{"formula": "InP", "case": "beryllium substitutional on indium, q = -1", "xc": "r²SCAN + T-matrix", "remark": "not checked against measurements; the defect's scattering is probably a little low; a charged defect's resonance can depend on the cell's size", "lowest resonance frequency in phonon scattering from the phase shifts, including broad resonances [THz]": 3.2}
{"formula": "β-Ga2O3", "sg": "C2/m", "case": "tungsten substitutional on gallium, octahedral Ga site, +3 charge state", "xc": "r²SCAN + T-matrix", "remark": "not checked against measurements; the defect's scattering is probably a little low; a charged defect's resonance can depend on the cell's size; the change in the bonds probably reaches beyond the atoms calculated", "lowest resonance frequency in phonon scattering from the phase shifts, including broad resonances [THz]": 1.7}
{"formula": "4H-SiC", "sg": "P63mc", "case": "interstitial Mo, 4H polytype, neutral", "xc": "HSE06 (partly with r²SCAN force constants) + T-matrix", "remark": "not checked against measurements; from a small supercell, whose images affect the defect strongly", "lowest resonance frequency in phonon scattering from the phase shifts, including broad resonances [THz]": 6.3}
{"formula": "MgO", "case": "hydrogen substitutional on oxygen, q = +1", "xc": "HSE06 (partly with r²SCAN force constants) + T-matrix", "remark": "not checked against measurements; the defect's scattering is probably a little low; a charged defect's resonance can depend on the cell's size", "lowest resonance frequency in phonon scattering from the phase shifts, including broad resonances [THz]": 11}
{"formula": "AlN", "case": "silver substitutional on aluminum, q = -2", "xc": "r²SCAN + T-matrix", "remark": "not checked against measurements; the defect's scattering is probably a little low; a charged defect's resonance can depend on the cell's size", "lowest resonance frequency in phonon scattering from the phase shifts, including broad resonances [THz]": 2.5}
{"formula": "AlSb", "sg": "F-43m", "case": "C on Al's site, charge +1", "xc": "PBEsol (partly with r²SCAN force constants) + T-matrix", "remark": "not checked against measurements; the defect's scattering is probably a little low; a charged defect's resonance can depend on the cell's size", "lowest resonance frequency in phonon scattering from the phase shifts, including broad resonances [THz]": 2.9}
{"formula": "ZnO", "case": "arsenic substitutional on zinc, q = +3", "xc": "PBEsol (partly with r²SCAN force constants) + T-matrix", "remark": "not checked against measurements; the defect's scattering is probably a little low; a charged defect's resonance can depend on the cell's size", "lowest resonance frequency in phonon scattering from the phase shifts, including broad resonances [THz]": 2.3}
{"formula": "sapphire (Al2O3)", "case": "arsenic interstitial, q = +3", "xc": "PBEsol (partly with r²SCAN force constants) + T-matrix", "remark": "not checked against measurements; the defect's scattering is probably a little low; a charged defect's resonance can depend on the cell's size", "lowest resonance frequency in phonon scattering from the phase shifts, including broad resonances [THz]": 4.9}
{"formula": "bixbyite In2O3", "sg": "Ia-3", "case": "interstitial Cu, charge +1", "xc": "PBEsol (partly with r²SCAN force constants) + T-matrix", "remark": "not checked against measurements; the defect's scattering is probably a little low; a charged defect's resonance can depend on the cell's size; rough, as an atom is too loosely held to be harmonic", "lowest resonance frequency in phonon scattering from the phase shifts, including broad resonances [THz]": 1.1}
{"formula": "GaInZnO4", "sg": "R3m", "case": "iron substitutional on zinc, ordered model, q = +1, spin moment 5 μB", "xc": "HSE06 (partly with r²SCAN force constants) + T-matrix", "remark": "not checked against measurements; the defect's scattering is probably a little low; a charged defect's resonance can depend on the cell's size; leaves out scattering by the defect's spin or reorientation; the real, disordered material conducts heat much less well", "lowest resonance frequency in phonon scattering from the phase shifts, including broad resonances [THz]": 5.4}
{"formula": "rutile SnO2", "case": "chlorine substitutional on oxygen, q = +1", "xc": "HSE06 (partly with r²SCAN force constants) + T-matrix", "remark": "not checked against measurements; the defect's scattering is probably a little low; a charged defect's resonance can depend on the cell's size; rough, as an atom is too loosely held to be harmonic", "lowest resonance frequency in phonon scattering from the phase shifts, including broad resonances [THz]": 0.14}
{"formula": "baddeleyite-type HfO2", "case": "iron interstitial, q = +3, 3 unpaired spins", "xc": "PBEsol (partly with r²SCAN force constants) + T-matrix", "remark": "not checked against measurements; the defect's scattering is probably a little low; a charged defect's resonance can depend on the cell's size; leaves out scattering by the defect's spin or reorientation; the host's anharmonic force constants fit less well than usual", "lowest resonance frequency in phonon scattering from the phase shifts, including broad resonances [THz]": 2.9}